{"compound": "tetragonal Na2TaPN4", "space_group": "I-4, tetragonal", "method": "r2SCAN meta-GGA", "ΔHf [eV atom⁻¹]": -0.93}
{"compound": "hexagonal yttrium monotelluride", "space_group": "P63/mmc, hexagonal", "method": "r²SCAN+rVV10", "ΔHf [eV atom⁻¹]": -1.58}